Compound & Space group & System & Theory & Result \\
\hline
orthorhombic Al7 Cu4 Ir1 & Cmm2 & 16 GPa & DFT-r2SCAN & lattice constant a 4.527 Å; lattice constant b 8.116 Å; lattice constant c 8.320 Å; density 6.902 g/cm³; mean distance to the nearest neighbour 2.363 Å; mean distance from the Ir site to its first shell of neighbours 2.346 Å \\
tetragonal Ba1 O6 Sr1 Zr2 & P4/mmm & - & DFT-r2SCAN & lattice constant a 5.910 Å; lattice constant c 4.177 Å; density 5.729 g/cm³; mean distance to the nearest neighbour 2.261 Å \\
tetragonal Ir5 Ni3 & I-4m2 & (001) plane strained biaxially by -2.4% & DFT-r2SCAN & lattice constant a 3.622 Å; lattice constant c 15.46 Å; density 18.63 g/cm³; mean distance to the nearest neighbour 2.563 Å; shortest distance from Ni to its first shell of neighbours 2.561 Å; longest distance from Ni to its first shell of neighbours 2.720 Å \\
orthorhombic Mg4 S1 Se2 Te1 & C222 & [001] axis strained uniaxially by -0.8% & DFT-r2SCAN & lattice constant a 6.001 Å; lattice constant b 18.10 Å; lattice constant c 11.86 Å; density 3.208 g/cm³; mean distance to the nearest neighbour 2.537 Å; shortest distance from S to its first shell of neighbours 2.468 Å \\